Computed values

According to HSE06, the Mn5Fe2Ni3(101) surface (space group P4/mmm) (11.2 Å thick) (remark: doubtful: it includes the strain energy of another functional's geometry) has a surface energy per unit area of 1.5 J m-2.
According to PBEsol, GdLa2O3 (space group P-3m1) has a magnetic moment of 1.1 μB per atom.